Crystal	Space group	Method	Density of states within about 0.2 eV of the Fermi energy [states/eV per atom]	⟨v_F⟩ [10⁵ m/s]
YNi2In	R-3m	r2SCAN-L	0.628	4.853